DFT results

orthorhombic Mg1 Mn1 S2 (No. 60) by a study of an altermagnet's splitting in HSE06 (with r2SCAN's k-mesh correction) (remark: from a coarse k-mesh) → mean altermagnetic splitting in HSE06 0.108 eV
Ni2GaOF5 (Pmn21) by hybrid DFT (HSE06) → mean altermagnetic splitting in HSE06 0.000 eV
orthorhombic Co2 O3 Zn1 (No. 36) by a test of r2SCAN+U's magnetic order (no splitting calculated) → mean altermagnetic splitting in HSE06 0.000 eV
orthorhombic Rb2CuCl4 (rubidium tetrachlorocuprate) (No. 64) by a test of r2SCAN+rVV10's magnetic order (no splitting calculated) → mean altermagnetic splitting in HSE06 0.000 eV
monoclinic F1 Fe1 O3 V1 (No. 9) by a test of r2SCAN+U's magnetic order (no splitting calculated) → mean altermagnetic splitting in HSE06 0.000 eV
ScCrO3 (Pnma) by a study of an altermagnet's splitting in HSE06 (with r2SCAN+U's k-mesh correction) → mean altermagnetic splitting in HSE06 0.025 eV
monoclinic Ca1 Mn1 N3 Sr1 (No. 9) by a test of r2SCAN's magnetic order (no splitting calculated) → mean altermagnetic splitting in HSE06 0.000 eV
orthorhombic Ba4 Cu2 In1 O10 V1 (No. 42) by a study of an altermagnet's splitting in HSE06 (with r2SCAN's k-mesh correction) (remark: from a coarse k-mesh) → mean altermagnetic splitting in HSE06 0.039 eV
orthorhombic Co(OH)F (cobalt hydroxide fluoride) (No. 31) by a study of an altermagnet's splitting in HSE06 (with r2SCAN's k-mesh correction) (remark: from a coarse k-mesh) → mean altermagnetic splitting in HSE06 0.027 eV
NaFeF3 (Cmcm) by hybrid DFT (HSE06) (remark: from a coarse k-mesh) → mean altermagnetic splitting in HSE06 0.000 eV
orthorhombic Cl3 Na1 Ti1 (No. 62) by a test of r2SCAN+U+rVV10's magnetic order (no splitting calculated) → mean altermagnetic splitting in HSE06 0.000 eV
orthorhombic F5 K1 Pd2 (No. 74) by a study of an altermagnet's splitting in HSE06 (with r2SCAN's k-mesh correction) (remark: from a coarse k-mesh) → mean altermagnetic splitting in HSE06 0.037 eV
monoclinic Fe1 Mn1 N3 Si1 (No. 9) by a study of an altermagnet's splitting in HSE06 (with r2SCAN's k-mesh correction) (remark: from a coarse k-mesh) → mean altermagnetic splitting in HSE06 0.059 eV
MnSbS2Cl (Pnma) by a test of r2SCAN+rVV10's magnetic order (no splitting calculated) → mean altermagnetic splitting in HSE06 0.000 eV
monoclinic Al2 Co2 S3 Se2 (No. 5) by a study of an altermagnet's splitting in HSE06 (with r2SCAN's k-mesh correction) → mean altermagnetic splitting in HSE06 0.144 eV
monoclinic Cu1 F2 H2 Mn1 O2 (No. 9) by a study of an altermagnet's splitting in HSE06 (with r2SCAN's k-mesh correction) (remark: from a coarse k-mesh) → mean altermagnetic splitting in HSE06 0.075 eV
rhombohedral Cd1 Mn1 Te2 (No. 160) by a test of r2SCAN+rVV10's magnetic order (no splitting calculated) → mean altermagnetic splitting in HSE06 0.000 eV
monoclinic Cr2 F12 Rb4 Sc1 (No. 8) by a test of r2SCAN+U's magnetic order (no splitting calculated) → mean altermagnetic splitting in HSE06 0.000 eV
monoclinic I2 Mn2 Te1 (No. 9) by a study of an altermagnet's splitting in HSE06 (with r2SCAN's k-mesh correction) (remark: from a coarse k-mesh) → mean altermagnetic splitting in HSE06 0.075 eV
orthorhombic Li3CrO4 (lithium chromate(V)) (No. 31) by a test of r2SCAN's magnetic order (no splitting calculated) → mean altermagnetic splitting in HSE06 0.000 eV
orthorhombic Ba1 Fe1 H1 O3 (No. 46) by a study of an altermagnet's splitting in HSE06 (with r2SCAN+rVV10's k-mesh correction) (remark: from a coarse k-mesh) → mean altermagnetic splitting in HSE06 0.030 eV
hexagonal Br3 Rb1 V1 (No. 194) by a test of r2SCAN+U+rVV10's magnetic order (no splitting calculated) → mean altermagnetic splitting in HSE06 0.000 eV
double perovskite NaPr2IrO6 by a test of r2SCAN's magnetic order (no splitting calculated) → mean altermagnetic splitting in HSE06 0.000 eV
monoclinic BaCo2(PO4)2·H2O (No. 5) by a test of r2SCAN+U's magnetic order (no splitting calculated) → mean altermagnetic splitting in HSE06 0.000 eV
orthorhombic Ag2 Cl4 Ni1 (No. 65) by a test of r2SCAN+U's magnetic order (no splitting calculated) → mean altermagnetic splitting in HSE06 0.000 eV
AgO (P21/c) by a test of r2SCAN's magnetic order (no splitting calculated) → mean altermagnetic splitting in HSE06 0.000 eV
tetragonal Cr2 Cs1 F11 Sr2 (No. 139) by a test of r2SCAN+U's magnetic order (no splitting calculated) → mean altermagnetic splitting in HSE06 0.000 eV
LiMnCrF6 (P-421m) by a study of an altermagnet's splitting in HSE06 (with r2SCAN+U's k-mesh correction) (remark: from a coarse k-mesh) → mean altermagnetic splitting in HSE06 0.060 eV
monoclinic Fe1 H2 O4 Sc1 (No. 9) by a study of an altermagnet's splitting in HSE06 (with r2SCAN+U's k-mesh correction) → mean altermagnetic splitting in HSE06 0.058 eV
monoclinic Cl4 Cr1 Li2 (No. 15) by a study of an altermagnet's splitting in HSE06 (with r2SCAN+U's k-mesh correction) → mean altermagnetic splitting in HSE06 0.008 eV
orthorhombic FeF4 (iron tetrafluoride) (No. 43) by a study of an altermagnet's splitting in HSE06 (with r2SCAN+U's k-mesh correction) → mean altermagnetic splitting in HSE06 0.058 eV
monoclinic Br2 Cl1 Fe1 (No. 15) by a study of an altermagnet's splitting in HSE06 (with r2SCAN+U+rVV10's k-mesh correction) → mean altermagnetic splitting in HSE06 0.063 eV